A nanosheet of CuO (-1.2% uniaxial strain in its plane, at right angles to a shortest lattice vector) was studied in GGA-PBEsol, where its workfunction equals 5.0 eV.
A nanosheet of C (-0.5% uniaxial strain in its plane, at right angles to a shortest lattice vector) was studied in PW91, where its workfunction equals 4.5 eV.
Within GGA-PBEsol, a nanosheet of ReSeTe is found to have a workfunction of 4.1 eV.
A nanosheet of Pt3Te2 was studied in GGA-PBE, where its workfunction equals 3.9 eV.
A nanosheet of NbTeSe was studied in GGA-PBEsol, where its workfunction equals 4.7 eV.
Within GGA-PBEsol, a nanosheet of HfTaTe4 (+3% biaxial strain in its plane) is found to have a workfunction of 4.6 eV.
A nanosheet of GeGa2Te4 (on the lattice of GeSb2Te4) was studied in GGA-PBEsol, where its workfunction equals 5.2 eV.
A sheet of Sb was studied in PBEsol+D3(BJ) (remark: doubtful), where its workfunction equals 3.8 eV.
A nanosheet of AuInSe2 was studied in PW91, where its workfunction equals 4.6 eV.
A sheet of CuSe (on the lattice of FeSe) was studied in GGA-PBEsol, where its workfunction equals 5.6 eV.
Within r²SCAN, a nanosheet of ReWS2Se2 (remark: doubtful) is found to have a workfunction of 4.7 eV.
A nanosheet of W2SSe3 was studied in BLYP, where its workfunction equals 4.9 eV.
A nanosheet of V2MoReS8 (+3% uniaxial strain in its plane, at right angles to a shortest lattice vector) was studied in GGA-PBE, where its workfunction equals 5.8 eV.
Within HSE, a nanosheet of HfVS4 (-1.6% uniaxial strain in its plane, at right angles to a shortest lattice vector) (remark: doubtful: this k-mesh is coarse for a metal) is found to have a workfunction of 6.1 eV.
A nanosheet of GeSb2S4 (on the lattice of GeSb2Se4) was studied in vdW-DF2 (remark: doubtful), where its workfunction equals 6.6 eV.
Within WC, a nanosheet of TiReS2Se2 (remark: doubtful) is found to have a workfunction of 5.6 eV.